DFT results

## C11H14AuCl4NOS (P-1)
r2SCAN+rVV10 results
electron effective mass m*: 29.00 m₀

## Co2Rh3Ir3 (Immm)
r²SCAN results
ΔE_f: 0.02 eV per atom